Computed values

HSE predicts that a neutral Cd vacancy (site 2 of 4) in orthorhombic Cd6SSe5 (Cmmm) (24-site supercell, all Δμ = 0 relative to the elemental phases) (remark: doubtful: it includes the strain energy of another functional's geometry) has a formation energy of 3.23 eV.